## N2H4* decomposition to NH2NH* and H* on the (10-15) face of ruthenium carrying 1.8 acetylacetonate groups per square nanometer, 1.69 nm² cell, acac: acetylacetonate
r2SCAN+rVV10//rev-vdW-DF2 results
remark: not checked against measurements
reaction energy (each species adsorbed separately): -0.23 eV

## otherwise clean (110)-oriented GaSb surface, reaction CH3* + H* → CH4(g) (recombinative desorption) at two bonded surface atoms (Ga-CH3 and Sb-H), periodic surface cell, 1.58 nm²
rev-vdW-DF2//r2SCAN+rVV10 results
remark: not checked against measurements
reaction energy (to the separated products): -0.48 eV
reaction energy (to the adsorbed products, before desorption): -0.62 eV
desorption energy of the gaseous product: 0.14 eV

## a-WO3, reaction W-O + H2O → W-OH + H-O of one molecule with one W-O bond, 3 typical bonds, averaged
r2SCAN+rVV10 results
remark: this method missed its lab check on reaction energies; a learned potential made the glass; its cells are open ones, with large voids; the search is unsure in glasses with a metal; at some sites the attacked bond doesn't fully break
reaction energy (from the free gas and the empty glass, negative if favourable): -0.04 eV

## bare rutile SnO2(110), etch step F2(g) → F (on 1 O) + F (on 1 Sn) (F2 breaking its F-F bond), 1.29 nm² cell
rev-vdW-DF2//r2SCAN+rVV10 results
remark: not checked against measurements; sensitive to the slab's thickness
reaction energy (from the separated reactants to the product): -2.64 eV

## elementary step Si3H8* → SiH3SiH2* + SiH3* on CoSi(100) (Co/Si termination) precovered with 3.4 CO per nm², cell cross-section 1.17 nm^2
rev-vdW-DF2 results
remark: not checked against measurements; it may split as it lands
reaction energy (each species adsorbed separately): -1.59 eV

## reaction Ir(CH2CHCHCH2)(Cp)* → Ir(CH2CHCHCH)(Cp)* + H* on Ir(100)
RPBE//rev-vdW-DF2 results
remark: this method puts whole depositions too far uphill
reaction energy (each species adsorbed separately): -3.15 eV

## SiH3Br* dissociation to SiH3* + Br* over Si-terminated HfSi(210) (lattice constants b < c < a)
RPBE//rev-vdW-DF2 results
remark: not checked against measurements
reaction energy (each species adsorbed separately): -0.43 eV

## reaction Al(CH3CH(CH2)CH3)I2* → AlI2* + CH3CH(CH2)CH3* on Al/Cu-terminated η2-CuAl(001) (axes b < c < a)
rev-vdW-DF2 results
remark: this method puts whole depositions too far uphill
reaction energy (each species adsorbed separately): 0.16 eV

## hydroxylated anatase TiO2(001) surface with a terminal OH density of 4.7 nm⁻², reaction O-H* + Ti(NEt2)4 → O-Ti(NEt2)3* + HNEt2 (first ligand exchange), periodic surface cell, 1.28 nm²
RPBE//r2SCAN+rVV10 results
remark: not checked against measurements
reaction energy (from the separated reactants to the separated products): -0.32 eV
reaction energy (from the separated reactants to the separated products, at the best site found): -0.68 eV
reaction energy (from the separated reactants to the adsorbed products, before desorption): 0.92 eV
desorption energy of the gaseous product: -1.24 eV

## amorphous SiO2 with 4.1 OH per nm², etch step (*O)2Si(OH)2 + H2O(g) → (*O)Si(OH)3 + *OH (H2O breaking the Si-O back bond), at a site where one Si atom starts bonded to O at 1.60, O at 1.63, O at 1.64, O at 1.64 Å, 1.45 nm² cell
ωB97M-V//r2SCAN+rVV10 results
remark: not checked against measurements; one patch of a glass that a learned potential made; one site of one small amorphous model; the surface is metastable, as it has a lower form
reaction energy (from the separated reactants to the product): -0.28 eV
reaction energy (from the separated reactants to the product, at the best site found): -0.44 eV

## Ge(110) capped by a monolayer of F, one on each topmost Ge, etch step H(g) → H (on its neighbour Ge), with the surface's Ge-Ge parted (the first reaction of H• near the Ge-Ge chain bond of (*Ge)(*GeF)2GeF), 1.36 nm^2 surface supercell
RPBE//r2SCAN+rVV10 results
remark: not checked against measurements
reaction energy (from the separated reactants to the product): -1.29 eV

## bond scission in AlH(CH3)2* to give AlH(CH3)* and CH3* on Al-terminated RuAl(100) with a pre-existing Ru adlayer of 22.3 atoms per nm², cell cross-section 1.07 nm^2
r2SCAN+rVV10//rev-vdW-DF2 results
remark: this method puts whole depositions too far uphill; a bond is so stretched that an adsorbate may be little more than its pieces; the program warned about an electronic state; an adsorbed state may be short-lived; it may split as it lands; the surface itself rearranges; the layer rearranges into a lower form than its reference; the layer has a lower arrangement that the search missed; the layer is metastable
reaction energy (each species adsorbed separately): -0.38 eV

## AlH2I* → AlH2* + I* on the Al-terminated D0₂₃ ZrAl3(110) surface
rev-vdW-DF2 results
remark: this method puts whole depositions too far uphill
reaction energy (each species adsorbed separately): 0.04 eV

## reaction Hf(NH3)Cp2Cl* → HfCp2Cl* + NH3* on Hf/N-terminated HfN(100)
r2SCAN+rVV10//rev-vdW-DF2 results
remark: this method puts whole depositions too far uphill
reaction energy (each species adsorbed separately): -1.65 eV

## reaction Si3H8* → SiH3SiH2SiH2* + H* on Si-terminated CoSi2(111) precovered with 2.7 Me-amd per nm², 1.49 nm² cell, Me-amd: N,N'-dimethylacetamidinate
r2SCAN+rVV10//rev-vdW-DF2 results
remark: not checked against measurements; the layer rearranges into a lower form than its reference; the layer has a lower arrangement that the search missed
reaction energy (each species adsorbed separately): -0.92 eV

## the reaction N2H4* → 2 NH2* on Rh(111) precovered with 1.9 (EtCp) per nm², 1.57 nm² cell
rev-vdW-DF2 results
remark: not checked against measurements
reaction energy (each species adsorbed separately): -1.25 eV

## GaN(0001) with 75 % Cl coverage relative to top-layer Ga, ligand transfer Cl* + Hacac → acac* + HCl, which hands acac to a top Ga atom (originally bonded to 3 N and 2 Cl), 1.05 nm^2 surface supercell
r2SCAN+rVV10 results
remark: not checked against measurements; other bonds change too; the polar slab has an unscreened field
reaction energy (from the separated reactants to the separated products): -0.11 eV
reaction energy (from the separated reactants to the adsorbed products, before desorption): 0.09 eV

## otherwise clean (10-10)-oriented GaN surface, reaction CH3* + H* → CH4(g) (recombinative desorption) at two bonded surface atoms (B-CH3 and N-H), periodic surface cell, 1.32 nm²
r2SCAN+rVV10 results
remark: not checked against measurements
reaction energy (to the separated products): 0.53 eV
reaction energy (to the adsorbed products, before desorption): 0.25 eV
desorption energy of the gaseous product: 0.28 eV

## Cl/Si(100)-(2×1) with Cl-Si-Si-Cl dimers, etch step (*O)2(*SiCl)SiCl → the surface without it + SiCl2(g) (SiCl2 leaving, with its neighbour's Cl; O inserted in two of its back bonds), supercell cross-section 1.18 nm²
rev-vdW-DF2//r2SCAN+rVV10 results
remark: r2SCAN+rVV10 missed its lab check on desorption; for the first to leave a perfect terrace; other bonds change too
reaction energy (to the separated products): 3.03 eV

## reaction Ni(tmeda)Cl* + AlH3Cl* → NiH(tmeda)Cl* + AlH2Cl* on Al-terminated NiAl(100), tmeda: tetramethylethylenediamine
optB88-vdW//rev-vdW-DF2 results
remark: this method puts whole depositions too far uphill
reaction energy (each species adsorbed separately): -0.07 eV

## diamond(100)-(2×1) surface whose dimer atoms each carry one H, etch step (*C)2(*CH)CH + H(g) → (*C)2CH2 + *CH• (H• breaking the C-C dimer bond), 1.01 nm^2 surface supercell
ωB97M-V//r2SCAN+rVV10 with a CCSD(T) cluster correction results
remark: not checked against measurements
reaction energy (from the separated reactants to the product): -0.59 eV

## bare 4H-SiC(11-20), etch step CH2F2(g) → CH2 (on 1 Si) + 2 F (each on 1 Si) (CH2F2 breaking its C-F bond), 1.07 nm^2 surface supercell
r2SCAN+rVV10 results
remark: not checked against measurements; its electronic state is in doubt
reaction energy (from the separated reactants to the product): -3.78 eV

## otherwise clean Si(001)-2×1 with rebonded SB steps, reaction Br* + H* → HBr(g) (recombinative desorption) at the two atoms of the upper terrace's last dimer (Si-Br and Ge-H), 4.73 nm² cell
HSE06-D3(BJ)//r2SCAN+rVV10 results
remark: not checked against measurements; a structure isn't fully relaxed; other bonds change too; the steps were kept buckled, though a level form with spins is lower in some methods
reaction energy (to the separated products): 2.48 eV
desorption energy of the gaseous product: 0.11 eV

## bare hexagonal La2O3(0001), etch step F2(g) → F (on 2 La and 1 O) + F (on 3 La), with the surface's La-O formed (F2 breaking its F-F bond), 1.20 nm² cell
r2SCAN+rVV10 results
remark: not checked against measurements
reaction energy (from the separated reactants to the product): -3.14 eV

## bare GaAs(110), etch step *GaCl2 + Cl2(g) → *GaCl2-Cl + Cl (on 1 As), where Cl is shared with Ga (Cl2 splitting its Cl-Cl bond; once the site has reacted with 2 Cl2), 1.35 nm² cell
HSE06-D3(BJ)//r2SCAN+rVV10 results
remark: not checked against measurements
reaction energy (from the separated reactants to the product): -3.16 eV

## reaction MoO(acac)2* → Mo(acac)2* + O* on Mo(111), acac: acetylacetonate
RPBE//rev-vdW-DF2 results
remark: this method puts whole depositions too far uphill
reaction energy (each species adsorbed separately): 0.02 eV

## the reaction SiCH3* + H* → CH4* + Si* on Ni/Si-terminated NiSi(010) (axes b < a < c)
RPBE//rev-vdW-DF2 results
remark: not checked against measurements
reaction energy (each species adsorbed separately): 0.43 eV

## otherwise clean InP(111)A with the 2×2 reconstruction, reaction CH3* + H* → CH4(g) (recombinative desorption) at two bonded surface atoms (In-CH3 and P-H), periodic surface cell, 1.80 nm²
r2SCAN+rVV10 results
remark: not checked against measurements
reaction energy (to the separated products): -0.29 eV
reaction energy (to the adsorbed products, before desorption): -0.44 eV
desorption energy of the gaseous product: 0.15 eV

## the reaction AlClI2* → AlI2* + Cl* on Al-terminated Ni2Al3(10-11)
rev-vdW-DF2 results
remark: this method puts whole depositions too far uphill
reaction energy (each species adsorbed separately): 0.08 eV

## Cl loss from SiCl2* to give SiCl* and Cl* on the Si-terminated (110) facet of Mo3Si already carrying 8.9 C adatoms per nm², cell cross-section 1.35 nm^2
rev-vdW-DF2 results
remark: not checked against measurements; the surface itself rearranges; an adsorbed state may be short-lived; the layer rearranges into a higher form than its reference, and a lower one may exist; may include a further rebuilding of the surface
reaction energy (each species adsorbed separately): -0.13 eV

## SiBr2_ads → SiBr_ads + Br_ads on silicon-terminated Mo5Si3(110)
RPBE//rev-vdW-DF2 results
remark: not checked against measurements
reaction energy (each species adsorbed separately): -0.39 eV

## the reaction cyclo[CH2CHCHCHCHCH]* → C6H6* + H* on Pt(111)
optB88-vdW//rev-vdW-DF2 results
remark: not checked against measurements
reaction energy (each species adsorbed separately): -0.26 eV